DFT results

Ag<sub>2</sub>Ga<sub>2</sub>Te<sub>3</sub>Se [C2, monoclinic], electron transport / HSE06 with spin–orbit coupling / max. power factor/τ (Seebeck magnitude ≥ 100 μV/K, T = 600 K) 3.4 ×10¹⁰ W/(m K² s) / max. power factor/τ (Seebeck magnitude ≥ 100 μV/K, T = 900 K) 6.8 ×10¹⁰ W/(m K² s)
Sc<sub>3</sub>TlB [Pm-3m, cubic] / r2SCAN / superconducting energy gap 0.46 meV / relative spread of the superconducting gap 45 % / London penetration length 87 nm / coherence length 82 nm / phonon-enhanced Sommerfeld coefficient 15 mJ/(K² mol of formula units) / density of states at the Fermi level for both spins 0.79 per eV per atom
CrGeS<sub>3</sub> [P2<sub>1</sub>/m, monoclinic], at 300 K / r2SCAN+rVV10 / lattice component of thermal conductivity (κ<sub>l</sub>) 8.3 W m⁻¹ K⁻¹ / lattice thermal conductivity κ<sub>l</sub> in the absence of isotopic disorder 8.5 W m⁻¹ K⁻¹ / κ<sub>ph</sub> with boundary scattering for 100 nm grains 5.4 W m⁻¹ K⁻¹ / phonon thermal diffusivity D<sub>ph</sub> 4.2 mm²/s / ρc_v 1.98 MJ/(m³ K) / heat-capacity-weighted anharmonic phonon linewidth as a percentage of frequency 0.88
BaAg2TiF8 [P2/m], holes / r2SCAN with spin–orbit coupling (remark: The holes are so heavy that they may hop rather than move in bands, which the calculation assumes) / Seebeck coefficient (1e+18 cm⁻³ doping, 600 K) 791 μV/K / Seebeck coefficient (1e+19 cm⁻³ doping, 600 K) 593 μV/K / Seebeck coefficient (1e+20 cm⁻³ doping, 600 K) 394 μV/K / Seebeck coefficient (1e+21 cm⁻³ doping, 600 K) 189 μV/K